Relaxed structures from a DFT study of Te on As's site at the Ga core of the Lomer edge dislocation in GaAs (F-43m)

They can include metastable forms and reference structures, such as a clean host or a free molecule. Learned potentials proposed many of the starting structures, and made any amorphous part.

The defect in the dipole's cell (As279Ga280Te, net moment 1 μB), relaxed in r2SCAN:
560
Lattice="19.9079 -20.1493 -2.0116 19.9108 20.1493 1.9971 0 0 16.0337" pbc="T T T"
Ga 19.922 -18.007 -0.008
As 22.005 -16.559 -0.01
As 18.061 -16.503 -0.007
Ga 24.429 -12.283 -0.01
Ga 20.441 -12.246 -0.008
Ga 16.544 -12.143 -0.007
Ga 12.629 -11.981 -0.005
As 26.507 -10.887 -0.011
As 18.53 -10.753 -0.007
As 22.454 -10.81 -0.009
As 10.615 -10.673 -0.004
As 14.636 -10.68 -0.006
Ga 8.632 -6.676 -0.003
Ga 12.599 -6.676 -0.005
Ga 16.503 -6.567 -0.006
Ga 20.38 -6.48 -0.009
Ga 24.391 -6.469 -0.01
Ga 28.48 -6.384 -0.011
Ga 32.571 -6.383 -0.012
As 10.615 -5.362 -0.005
As 6.725 -5.225 -0.004
As 14.506 -5.227 -0.006
As 18.365 -5.045 -0.009
As 22.329 -5.03 -0.009
As 26.367 -4.978 -0.009
As 34.683 -4.975 -0.014
As 30.525 -4.866 -0.012
Ga 9.397 -1.245 0
Ga 11.837 -1.245 0.001
Ga 5.5 -0.858 -0.015
Ga 15.73 -0.857 -0.02
Ga 1.515 -0.75 -0.002
Ga 19.718 -0.75 -0.009
Ga 23.747 -0.701 -0.008
Ga 37.308 -0.7 -0.015
Ga 27.811 -0.623 -0.01
Ga 33.234 -0.625 -0.012
As 19.539 -19.406 1.997
Ga 18.29 -15.092 1.998
Ga 22.245 -15.142 1.997
As 20.325 -13.665 1.998
As 24.335 -13.733 1.996
As 16.472 -13.519 1.998
Ga 18.533 -9.361 1.997
Ga 22.461 -9.365 1.996
Ga 26.504 -9.394 1.994
Ga 30.525 -9.395 1.998
Ga 10.615 -9.332 2.001
Ga 14.627 -9.335 1.999
As 8.606 -8.015 2.001
As 12.624 -8.017 1.999
As 16.579 -7.934 1.998
As 20.476 -7.902 1.996
As 24.469 -7.93 1.995
As 28.509 -7.881 1.994
Ga 10.615 -4.033 2
Ga 6.837 -3.869 2.001
Ga 14.395 -3.87 1.999
Ga 18.181 -3.637 1.997
Ga 22.147 -3.599 1.995
Ga 26.237 -3.52 1.995
Ga 34.816 -3.517 1.991
Ga 30.523 -3.367 1.993
As 8.787 -2.517 1.999
As 12.444 -2.519 2
As 5.102 -2.231 2.003
As 16.129 -2.231 1.998
As 20.064 -2.154 1.996
As 24.072 -2.121 1.997
As 36.981 -2.119 1.989
As 28.226 -2.017 1.994
As 32.821 -2.019 1.992
Ga 7.869 1.779 2
Ga 13.357 1.783 1.999
Ga 3.985 2.086 2.003
Ga 17.249 2.086 1.997
Ga 21.221 2.143 1.997
Ga 25.129 2.214 1.995
Ga 35.921 2.203 1.991
Ga 28.79 2.678 1.995
Ga 32.254 2.677 1.992
Te 10.618 3.051 2.001
As 6.146 3.497 2.001
As 15.087 3.495 1.997
As 19.137 3.59 1.998
As 23.076 3.653 1.996
As 26.772 3.939 1.995
As 34.277 3.928 1.991
As 30.522 4.276 1.994
Ga 8.604 7.737 2
Ga 12.63 7.737 2
Ga 16.711 7.867 1.999
Ga 20.698 7.908 1.996
Ga 24.596 8.012 1.995
Ga 28.51 8.173 1.994
As 10.617 9.25 2
As 14.633 9.263 1.999
As 18.684 9.342 1.997
As 22.609 9.4 1.996
As 26.503 9.475 1.995
Ga 24.639 13.585 1.994
Ga 16.751 13.684 1.999
Ga 20.762 13.671 1.997
As 18.814 15.12 1.997
As 22.776 15.106 1.994
Ga 19.938 -18.005 4
As 22.032 -16.564 4
As 18.071 -16.504 4.002
Ga 24.427 -12.281 4.003
Ga 20.44 -12.245 4.002
Ga 16.543 -12.143 4.002
Ga 12.629 -11.981 4.004
As 26.503 -10.881 4.001
As 18.53 -10.753 4.002
As 22.452 -10.809 4.001
As 10.615 -10.673 4.005
As 14.636 -10.679 4.003
Ga 8.632 -6.675 4.006
Ga 12.599 -6.676 4.004
Ga 16.503 -6.567 4.003
Ga 20.38 -6.479 4.001
Ga 24.391 -6.468 3.999
Ga 28.48 -6.383 3.999
Ga 32.571 -6.382 3.998
As 10.615 -5.362 4.005
As 6.725 -5.225 4.006
As 14.506 -5.227 4.004
As 18.365 -5.045 4.003
As 22.329 -5.03 4
As 26.367 -4.978 4
As 34.683 -4.974 3.995
As 30.525 -4.865 3.997
Ga 9.396 -1.244 3.998
Ga 11.836 -1.246 3.999
Ga 5.502 -0.857 4.02
Ga 15.729 -0.856 4.015
Ga 19.718 -0.75 4.002
Ga 1.516 -0.75 4.009
Ga 23.747 -0.701 4.001
Ga 37.308 -0.7 3.994
Ga 27.811 -0.623 3.998
Ga 33.234 -0.625 3.997
As 7.699 0.482 4.049
As 13.531 0.482 4.045
As 3.652 0.687 4.012
As 17.581 0.686 4.005
As 21.605 0.743 4.003
As 25.624 0.832 4
As 35.425 0.824 3.996
As 29.279 1.341 3.999
As 31.766 1.34 3.996
Ga 6.382 4.913 4.025
Ga 14.852 4.912 4.021
Ga 18.896 5.008 4.005
Ga 22.848 5.064 4.001
Ga 26.679 5.309 4
Ga 34.369 5.3 3.996
Ga 30.523 5.575 3.998
As 8.559 6.236 4.015
As 12.675 6.235 4.014
As 16.805 6.416 4.006
As 20.813 6.489 4.002
As 24.666 6.637 4
As 28.516 6.84 3.999
As 32.533 6.835 3.997
Ga 14.638 10.756 4.005
Ga 18.679 10.787 4.002
Ga 22.608 10.792 4
Ga 26.513 10.819 3.999
As 16.67 12.223 4.003
As 20.665 12.249 4.001
As 24.561 12.219 3.999
As 12.632 12.269 4.005
Ga 22.961 16.513 4
Ga 18.996 16.551 4.002
As 21.079 17.996 4.001
Ga 10.617 4.75 4.157
As 19.548 -19.404 6.005
Ga 18.292 -15.092 6.006
Ga 22.251 -15.141 6.005
As 20.328 -13.667 6.005
As 24.34 -13.737 6.004
As 16.473 -13.52 6.006
Ga 18.532 -9.36 6.006
Ga 22.46 -9.364 6.005
Ga 26.502 -9.392 6.005
Ga 30.525 -9.396 6.004
Ga 10.615 -9.332 6.009
Ga 14.626 -9.334 6.007
As 8.606 -8.015 6.01
As 12.624 -8.016 6.008
As 16.578 -7.934 6.007
As 20.474 -7.901 6.006
As 24.468 -7.928 6.004
As 28.509 -7.881 6.003
Ga 10.615 -4.031 6.01
Ga 6.842 -3.865 6.009
Ga 14.39 -3.866 6.007
Ga 18.181 -3.637 6.01
Ga 22.146 -3.598 6.004
Ga 26.236 -3.52 6.004
Ga 34.817 -3.516 6
Ga 30.523 -3.366 6.001
As 8.79 -2.511 6.008
As 12.441 -2.514 6.008
As 5.103 -2.232 6.025
As 16.128 -2.232 6.02
As 20.062 -2.153 6.007
As 24.071 -2.12 6.006
As 36.982 -2.118 5.999
As 28.226 -2.017 6.003
As 32.822 -2.018 6.001
Ga 8.152 1.918 6.021
Ga 13.081 1.917 6.018
Ga 4.032 2.093 6.014
Ga 17.203 2.092 6.007
Ga 21.205 2.145 6.006
Ga 25.123 2.215 6.004
Ga 35.927 2.204 5.999
Ga 28.788 2.678 6.004
Ga 32.255 2.677 6
As 10.616 3.103 6.034
As 6.22 3.469 6.018
As 15.014 3.468 6.015
As 19.11 3.585 6.008
As 23.066 3.652 6.005
As 26.769 3.938 6.004
As 34.28 3.927 6
As 30.522 4.276 6.002
Ga 8.592 7.738 6.026
Ga 12.642 7.738 6.025
Ga 16.714 7.869 6.012
Ga 20.699 7.909 6.006
Ga 24.597 8.012 6.005
Ga 28.51 8.173 6.003
As 10.617 9.245 6.012
As 14.638 9.269 6.013
As 18.686 9.344 6.007
As 22.61 9.4 6.005
As 26.504 9.475 6.004
Ga 24.639 13.586 6.004
Ga 16.752 13.685 6.008
Ga 20.762 13.671 6.006
As 18.814 15.121 6.007
As 22.777 15.106 6.006
Ga 19.942 -18.004 8.009
As 22.038 -16.565 8.007
As 18.074 -16.505 8.01
Ga 24.43 -12.282 8.007
Ga 20.441 -12.246 8.009
Ga 16.544 -12.143 8.01
Ga 12.629 -11.982 8.012
As 26.508 -10.886 8.006
As 18.53 -10.754 8.01
As 22.454 -10.81 8.008
As 10.615 -10.673 8.013
As 14.636 -10.68 8.011
Ga 8.632 -6.674 8.014
Ga 12.598 -6.675 8.012
Ga 16.5 -6.565 8.011
Ga 20.379 -6.479 8.01
Ga 24.389 -6.466 8.007
Ga 28.48 -6.382 8.006
Ga 32.571 -6.381 8.005
As 10.615 -5.36 8.014
As 6.727 -5.223 8.014
As 14.504 -5.225 8.012
As 18.363 -5.045 8.014
As 22.327 -5.029 8.009
As 26.366 -4.977 8.008
As 34.684 -4.974 8.004
As 30.525 -4.865 8.006
Ga 9.399 -1.237 8.012
Ga 11.834 -1.238 8.012
Ga 5.541 -0.825 8.017
Ga 15.691 -0.826 8.013
Ga 1.528 -0.745 8.017
Ga 19.706 -0.745 8.01
Ga 23.742 -0.699 8.009
Ga 37.314 -0.698 8.002
Ga 27.809 -0.623 8.007
Ga 33.236 -0.624 8.005
As 7.745 0.526 8.018
As 13.487 0.526 8.015
As 3.669 0.693 8.018
As 17.564 0.692 8.012
As 21.596 0.745 8.01
As 25.62 0.832 8.008
As 35.429 0.824 8.004
As 29.279 1.341 8.008
As 31.766 1.34 8.005
Ga 10.617 4.641 8.033
Ga 6.397 4.918 8.021
Ga 14.836 4.917 8.017
Ga 18.889 5.009 8.012
Ga 22.846 5.064 8.009
Ga 26.679 5.309 8.008
Ga 34.37 5.3 8.004
Ga 30.523 5.574 8.006
As 8.579 6.215 8.017
As 12.653 6.215 8.015
As 16.8 6.412 8.013
As 20.81 6.487 8.009
As 24.664 6.636 8.008
As 28.516 6.84 8.007
As 32.534 6.834 8.005
Ga 14.64 10.759 8.017
Ga 18.68 10.789 8.012
Ga 22.609 10.793 8.01
Ga 26.514 10.819 8.008
As 16.672 12.225 8.013
As 20.666 12.25 8.011
As 24.562 12.219 8.008
As 12.633 12.269 8.014
Ga 22.962 16.513 8.013
Ga 18.998 16.552 8.011
As 21.081 17.998 8.011
As 19.548 -19.404 10.012
Ga 18.292 -15.092 10.014
Ga 22.252 -15.141 10.01
As 20.328 -13.667 10.013
As 24.34 -13.737 10.009
As 16.473 -13.52 10.014
Ga 18.532 -9.36 10.014
Ga 22.461 -9.365 10.011
Ga 26.502 -9.392 10.006
Ga 30.525 -9.396 10.006
Ga 10.615 -9.332 10.017
Ga 14.626 -9.335 10.015
As 8.607 -8.015 10.018
As 12.624 -8.017 10.016
As 16.578 -7.934 10.015
As 20.475 -7.903 10.013
As 24.468 -7.928 10.01
As 28.509 -7.881 10.009
Ga 10.615 -4.026 10.017
Ga 6.843 -3.863 10.018
Ga 14.389 -3.864 10.016
Ga 18.171 -3.628 10.014
Ga 22.143 -3.597 10.012
Ga 26.234 -3.519 10.012
Ga 34.819 -3.515 10.008
Ga 30.523 -3.366 10.01
As 8.79 -2.509 10.017
As 12.442 -2.511 10.017
As 5.115 -2.218 10.019
As 16.117 -2.219 10.014
As 20.058 -2.15 10.013
As 24.068 -2.119 10.014
As 36.985 -2.117 10.006
As 28.224 -2.016 10.011
As 32.823 -2.018 10.009
Ga 8.176 1.914 10.018
Ga 13.057 1.913 10.015
Ga 4.045 2.099 10.02
Ga 17.189 2.099 10.013
Ga 21.2 2.147 10.014
Ga 25.121 2.215 10.012
Ga 35.929 2.204 10.008
Ga 28.788 2.678 10.012
Ga 32.256 2.677 10.009
As 10.616 3.103 10.019
As 6.235 3.468 10.018
As 14.998 3.467 10.015
As 19.104 3.584 10.015
As 23.064 3.652 10.013
As 26.768 3.937 10.012
As 34.28 3.927 10.008
As 30.522 4.275 10.01
Ga 8.598 7.726 10.017
Ga 12.635 7.726 10.016
Ga 16.711 7.868 10.015
Ga 20.698 7.908 10.013
Ga 24.597 8.012 10.012
Ga 28.51 8.172 10.011
As 10.617 9.242 10.017
As 14.633 9.264 10.017
As 18.684 9.342 10.014
As 22.609 9.399 10.013
As 26.503 9.475 10.012
Ga 24.642 13.587 10.012
Ga 16.754 13.687 10.016
Ga 20.764 13.672 10.016
As 18.816 15.122 10.015
As 22.778 15.106 10.017
Ga 19.937 -18.005 12.016
As 22.032 -16.564 12.014
As 18.071 -16.504 12.018
Ga 24.427 -12.282 12.011
Ga 20.44 -12.245 12.016
Ga 16.543 -12.143 12.018
Ga 12.629 -11.982 12.02
As 26.503 -10.882 12.01
As 18.53 -10.753 12.018
As 22.453 -10.81 12.016
As 10.615 -10.673 12.021
As 14.636 -10.68 12.019
Ga 8.632 -6.674 12.021
Ga 12.598 -6.675 12.019
Ga 16.501 -6.566 12.019
Ga 20.379 -6.479 12.016
Ga 24.391 -6.468 12.015
Ga 28.48 -6.383 12.013
Ga 32.571 -6.382 12.012
As 10.615 -5.36 12.02
As 6.726 -5.223 12.021
As 14.505 -5.225 12.019
As 18.364 -5.045 12.014
As 22.328 -5.03 12.016
As 26.367 -4.978 12.016
As 34.683 -4.974 12.011
As 30.525 -4.866 12.013
Ga 9.399 -1.237 12.021
Ga 11.834 -1.238 12.021
Ga 5.541 -0.825 12.02
Ga 15.691 -0.826 12.016
Ga 1.528 -0.745 12.024
Ga 19.706 -0.745 12.017
Ga 23.742 -0.699 12.018
Ga 37.314 -0.698 12.01
Ga 27.809 -0.623 12.015
Ga 33.236 -0.624 12.013
As 7.745 0.526 12.018
As 13.487 0.525 12.015
As 3.669 0.693 12.022
As 17.564 0.692 12.015
As 21.596 0.745 12.018
As 25.62 0.832 12.016
As 35.429 0.824 12.012
As 29.279 1.341 12.016
As 31.766 1.34 12.013
Ga 10.617 4.643 12.004
Ga 6.397 4.918 12.016
Ga 14.836 4.917 12.012
Ga 18.889 5.009 12.018
Ga 22.846 5.064 12.017
Ga 26.679 5.309 12.016
Ga 34.37 5.3 12.012
Ga 30.523 5.574 12.015
As 8.579 6.215 12.018
As 12.654 6.215 12.017
As 16.8 6.412 12.018
As 20.81 6.487 12.017
As 24.664 6.636 12.016
As 28.516 6.84 12.015
As 32.534 6.834 12.013
Ga 14.64 10.758 12.017
Ga 18.679 10.788 12.018
Ga 22.61 10.793 12.017
Ga 26.514 10.819 12.016
As 16.672 12.225 12.019
As 20.666 12.248 12.018
As 24.563 12.219 12.016
As 12.632 12.269 12.02
Ga 22.971 16.522 12.017
Ga 19.001 16.553 12.019
As 21.086 18 12.018
As 19.539 -19.406 14.02
Ga 18.29 -15.093 14.022
Ga 22.246 -15.142 14.017
As 20.325 -13.666 14.021
As 24.335 -13.733 14.017
As 16.472 -13.519 14.023
Ga 18.533 -9.361 14.022
Ga 22.461 -9.365 14.02
Ga 26.504 -9.395 14.017
Ga 30.525 -9.395 14.013
Ga 10.615 -9.332 14.025
Ga 14.626 -9.335 14.023
As 8.606 -8.015 14.026
As 12.624 -8.016 14.024
As 16.579 -7.935 14.023
As 20.475 -7.902 14.021
As 24.469 -7.93 14.02
As 28.509 -7.881 14.018
Ga 10.615 -4.031 14.024
Ga 6.842 -3.865 14.026
Ga 14.39 -3.867 14.024
Ga 18.181 -3.637 14.018
Ga 22.146 -3.599 14.02
Ga 26.236 -3.52 14.02
Ga 34.817 -3.516 14.016
Ga 30.523 -3.366 14.017
As 8.79 -2.511 14.024
As 12.441 -2.514 14.025
As 5.103 -2.232 14.013
As 16.128 -2.233 14.009
As 20.062 -2.153 14.019
As 24.071 -2.12 14.021
As 36.982 -2.118 14.014
As 28.226 -2.017 14.019
As 32.822 -2.018 14.017
Ga 8.15 1.917 14.014
Ga 13.081 1.917 14.012
Ga 4.031 2.093 14.026
Ga 17.202 2.092 14.019
Ga 21.205 2.145 14.022
Ga 25.123 2.215 14.021
Ga 35.927 2.204 14.016
Ga 28.788 2.678 14.02
Ga 32.255 2.677 14.017
As 10.615 3.101 13.999
As 6.22 3.47 14.018
As 15.012 3.468 14.014
As 19.109 3.585 14.022
As 23.066 3.652 14.021
As 26.769 3.938 14.02
As 34.28 3.927 14.016
As 30.522 4.276 14.019
Ga 8.593 7.738 14.009
Ga 12.641 7.738 14.007
Ga 16.713 7.868 14.02
Ga 20.699 7.909 14.02
Ga 24.597 8.012 14.02
Ga 28.51 8.172 14.019
As 10.617 9.245 14.022
As 14.638 9.268 14.021
As 18.685 9.343 14.022
As 22.61 9.4 14.021
As 26.504 9.475 14.02
Ga 24.641 13.587 14.02
Ga 16.752 13.685 14.023
Ga 20.763 13.671 14.021
As 18.815 15.121 14.022
As 22.778 15.106 14.017
Ga 10.618 4.746 15.876
As 7.699 0.482 15.986
As 13.532 0.483 15.985
As 3.651 0.687 16.028
As 17.581 0.686 16.021
As 21.605 0.743 16.025
As 25.624 0.832 16.024
As 35.425 0.824 16.02
As 29.279 1.341 16.024
As 31.766 1.341 16.021
Ga 6.382 4.913 16.011
Ga 14.851 4.912 16.008
Ga 18.895 5.008 16.025
Ga 22.848 5.064 16.025
Ga 26.68 5.309 16.024
Ga 34.369 5.3 16.02
Ga 30.523 5.575 16.023
As 8.56 6.234 16.02
As 12.674 6.236 16.019
As 16.805 6.416 16.026
As 20.812 6.488 16.025
As 24.666 6.637 16.025
As 28.516 6.84 16.024
As 32.534 6.834 16.022
Ga 14.638 10.756 16.028
Ga 18.679 10.787 16.026
Ga 22.609 10.792 16.025
Ga 26.514 10.819 16.024
As 16.67 12.223 16.028
As 20.665 12.249 16.025
As 24.562 12.219 16.024
As 12.632 12.269 16.028
Ga 22.961 16.513 16.021
Ga 18.997 16.551 16.027
As 21.081 17.997 16.024
